DFT results

When ZnCaBa<sub>2</sub> (P4/mmm) is calculated with r²SCAN, the J<sub>s</sub> is 0.008 T and the spin polarization P at the Fermi energy is -2 %.
When alluaudite-type NaMnFe<sub>2</sub>P<sub>3</sub>O<sub>12</sub> is calculated with r2SCAN+U, the manganese 3d occupation number per atom is 5.2, the DOS-weighted average of E − E<sub>VBM</sub> over occupied Mn 3d states is -1.84 eV, the iron 3d occupation number per atom is 5.6, the DOS-weighted average of E − E<sub>VBM</sub> over occupied Fe 3d states is -6.67 eV, the phosphorus 3p occupation number per atom is 1.0 and the DOS-weighted average of E − E<sub>VBM</sub> over occupied P 3p states is -6.05 eV.
We ran r2SCAN+rVV10 on TaSe2 (R-3m) and found that its tantalum 5d occupation number per atom is 3.9, its selenium 4p occupation number per atom is 4.3 and its selenium 4p band centre (filled states only, Fermi level at zero) is -3.82 eV.
We ran r2SCAN+U on CuBi<sub>2</sub>F<sub>11</sub> (P-1) and found that its energy above the convex hull is 66 meV/atom, its mass per unit volume is 5.73 g/cc and its ΔE<sub>f</sub> with SOC is -1.910 eV/atom.